Calculated properties

SnGeSi4 (I-4m2), (100) surface, 6.0 Å film, hydrogen-capped by PBEsol → ionization potential 4.53 eV
RbKPtTe₂ (Imm2), neutral vacant platinum site (Va_Pt), periodic cell with 40 atoms by r2SCAN → net spin moment of the cell 1.999 μB, largest spin moment on one atom 0.234 μB
Sc₂GeTe (R3m) by LDA → density of states within about 0.2 eV of the Fermi level 0.302 states/eV per atom, mean Fermi velocity 4.059 10⁵ m/s
CaPd₆Bi (P4/mmm), strontium at the calcium position (Sr_Ca), 1/4 substitution by MS-B86bl (remark: doubtful: it includes the strain energy of another functional's geometry) → substitution energy 0.77 eV
ordered Ge₀.₄Si₀.₆C (Imm2), freestanding sheet, 1-layer-thick film by HSE06 (remark: doubtful) → work function 4.69 eV
Ag₅Al(0 1 0) slab (Cmmm), thickness t = 18.1 Å by r2SCAN → mean distance to the nearest neighbour 2.815 Å, distance between the film's outermost nuclei 16.03 Å, shortest distance between two atoms 2.772 Å
niggliite (PtSn), tungsten at the platinum position (W_Pt), 1/16 substitution by vdW-DF2 → density of states within about 0.4 eV of the Fermi level 0.426 states/eV per atom
wurtzite GaP, vanadium at the gallium position, 1/18 substitution by r2SCAN → lattice constant a 3.847 Å, lattice constant c 6.343 Å, mean distance from the doped site to its 4 nearest neighbours 2.375 Å, change in volume per atom 0.334 %
V2MoPd (P4/mmm), (110) surface, 6.5 Å film by HSE12s+SOC → calculated band gap 0.00 eV
Ru₂RhCoAl₄ (R3m) by AM05 → density of states within about 0.4 eV of the Fermi level 0.590 states/eV per atom
TaW₂Mo (P4mm), neutral vacant molybdenum site (Va_Mo), 32 atoms per supercell, pure elements as reference by MS0 (remark: doubtful: it includes the strain energy of another functional's geometry) → formation energy 4.23 eV
W2SeTe3 (P21/m), sheet, 1 layer by rev-vdW-DF2 (remark: doubtful) → electron affinity 3.92 eV
Mo₄RuRh₇Co₄ (Fmm2) by PBEsol → density 11.51 g/cm³, mean distance to the nearest neighbour 2.599 Å, lattice constant a 7.468 Å, lattice constant b 7.497 Å, lattice constant c 14.85 Å, mean distance from Ru to its 12 nearest neighbours 2.647 Å
ScInZnSe₃(1 1 0) slab (Cmcm), thickness t = 7.5 Å by HISS → calculated smallest direct gap 2.994 eV
Zn₂Ge₂Sb₃P (C2) by PET-OMat-S (machine-learned potential) → transverse speed of sound in a polycrystal 2.341 km/s, elastic Debye temperature 258.2 K
β-InSe, cadmium at the selenium position (Cd_Se), 1/16 substitution by r2SCAN+D3(BJ) (remark: doubtful) → substitution energy 2.91 eV
GaAlBAs₃ (Imm2), neutral vacant arsenic site (Va_As) (next to 2 Al and 2 Ga), periodic cell with 54 atoms by HSE06 → calculated widest gap near the Fermi level 0.685 eV, calculated gap between filled and empty levels 0.000 eV
CrOCl (Pmmn), freestanding sheet, 2L by r2SCAN+rVV10 → net magnetic moment 1.00 μB per atom
ScCoTiSi₂ (C2/m), manganese at the cobalt position (Mn_Co), 1/6 substitution by r2SCAN → lattice constant a 9.537 Å, lattice constant b 3.882 Å, lattice constant c 9.215 Å, mean distance from the doped site to its 4 nearest neighbours 2.273 Å, change in volume per atom 0.464 %
Ga₈TaTe₇ (P3̄m1), long dopant–dopant distance by LDA (remark: doubtful: it includes the strain energy of another functional's geometry) → interaction energy of the pair (negative for attraction) -2.881 eV
Sc₃Pd₂ (R3̄), lutetium at the scandium position (Lu_Sc) (10-fold site), 1/18 substitution by HSE06 → density of states within about 0.4 eV of the Fermi level 0.784 states/eV per atom
K2SrSnCl6 (R3), Na substituting for K (site 2 of 2), 1 in 6 by PBEsol → lattice constant a 7.514 Å, lattice constant c 19.00 Å, mean distance from the doped site to its 6 nearest neighbours 2.891 Å, change in volume per atom -2.140 %
TaNb₂(0 0 1) slab (I4/mmm), thickness t = 19.7 Å by rev-vdW-DF2 → work function 3.84 eV
ordered ZrSb₀.₅P₀.₅ (P6₃/mmc), scandium at the zirconium position (Sc_Zr), 1/16 substitution by PBEsol → substitution energy -0.01 eV